Calculated properties

With MACE-MPA-0 (machine-learned potential), we obtain for a neutral Ti vacancy in CrTi2ZrN4 [I4/mmm] (32-atom cell, from the pure elements) a formation energy of 3.06 eV.
Calculations on Vac_S^{×} in ordered SnS0.5Se1.5 [Pmn21] (24-atom cell, from the pure elements) with rev-vdW-DF2 yield a formation energy of 1.38 eV.
With LDA, we obtain for Vac_Sn^{×} in ordered Sn0.125Si0.375Ge0.5 [Fmm2] (32-atom cell, from the pure elements) a formation energy of 2.59 eV.
With r2SCAN, we obtain for Li_i^{×} in Sr2TiCrO6 [Fm-3m] (40-atom cell, from the pure elements) (remark: doubtful: it includes the strain energy of another functional's geometry) a formation energy of -0.40 eV.
Calculations on K_i^{×} in CsK2Cu3Sb2 [R-3m] (32-atom cell, from the pure elements) with r2SCAN (remark: doubtful) yield a formation energy of 0.67 eV.
With mBEEF, we obtain for a neutral Ti vacancy in Hf3Ti3Ge2Si [P31m] (27-atom cell, from the pure elements) (remark: doubtful: it includes the strain energy of another functional's geometry) a formation energy of 3.21 eV.
With r²SCAN+rVV10+SOC, we obtain for a neutral N interstitial in Mo2Ir3Rh3 [P-6m2] (24-atom cell, from the pure elements) (remark: doubtful: it includes the strain energy of another functional's geometry) a formation energy of 2.10 eV.
Calculations on Vac_H^{×} (site 3 of 5) in InNH5OF4 [P-1] (24-atom cell, from the pure elements) with SevenNet-0 (machine-learned potential) yield a formation energy of 2.52 eV.
With r2SCAN, we obtain for Vac_Sn^{×} (3-fold site) in Ba3Al2Sn3 [P21/m] (32-atom cell, from the pure elements) a formation energy of 1.68 eV.
With vdW-DF2, we obtain for a neutral Ti-on-Co antisite in Ti3Co2Al3 [P-62m] (24-atom cell, from the pure elements) (remark: doubtful: it includes the strain energy of another functional's geometry) a formation energy of 2.69 eV.
With MACE-MPA-0 (machine-learned potential), we obtain for Vac_P^{×} (next to 2 Al and 2 Ga) in Ga3Al4P7 [R3] (28-atom cell, from the pure elements) a formation energy of 3.01 eV.
Calculations on Va_Y^{×} in YV2Al4 [I4/mmm] (28-atom cell, from the pure elements) with SevenNet-0 (machine-learned potential) yield a formation energy of 2.25 eV.
Calculations on a neutral C vacancy (next to 5 Ta and 1 Ti) in Ta3TiVC5 [I4mm] (50-atom cell, from the pure elements) with PET-OMAD-S (machine-learned potential) yield a formation energy of 0.64 eV.
Calculations on a neutral N interstitial in BaAgZn2 [R-3m] (32-atom cell, from the pure elements) with WC (remark: doubtful: it includes the strain energy of another functional's geometry) yield a formation energy of -0.74 eV.
Calculations on Vac_Sn^{×} (4-fold site) in BaSn4Sb2 [R-3m] (28-atom cell, from the pure elements) with PET-OMat-S (machine-learned potential) yield a formation energy of 0.30 eV.
With PBEsol, we obtain for Vac_O^{×} (5-fold site) in Ca6TiO8 [Fm-3m] (30-atom cell, from the pure elements) a formation energy of 6.48 eV.
With mBEEF, we obtain for Vac_Zr^{×} in Zr2Nb2Pd [I4/mmm] (25-atom cell, from the pure elements) (remark: doubtful: it includes the strain energy of another functional's geometry) a formation energy of 3.04 eV.
Calculations on Ag_Pd^{×} in Ca2Pd3Ag [R-3m] (24-atom cell, from the pure elements) with vdW-DF3-opt2 (remark: doubtful: it includes the strain energy of another functional's geometry) yield a formation energy of 0.53 eV.
With r2SCAN, we obtain for Vac_Mg^{×} in MgY2N [P63/mmc] (32-atom cell, from the pure elements) a formation energy of 1.38 eV.
Calculations on Xe_i^{×} in LiRuF6 [P312] (24-atom cell, from the pure elements) with PBEsol yield a formation energy of 4.25 eV.
With PBEsol, we obtain for Mg_Ga^{×} in MgPt2Zn2Ga2 [R-3m] (28-atom cell, from the pure elements) a formation energy of -0.10 eV.
Calculations on Vac_Sn^{×} (site 1 of 3) in ZrSn3S7Te [P3m1] (36-atom cell, from the pure elements) with r²SCAN-L (remark: doubtful: it includes the strain energy of another functional's geometry) yield a formation energy of 0.46 eV.
Calculations on Vac_Nb^{×} in Ti4NbC3N2 [R-3m] (40-atom cell, from the pure elements) with r²SCAN+SOC (remark: doubtful: it includes the strain energy of another functional's geometry) yield a formation energy of 5.73 eV.
Calculations on a neutral Au vacancy in V5Au [Cmmm] (24-atom cell, Au-rich) with PBEsol yield a formation energy of 2.53 eV.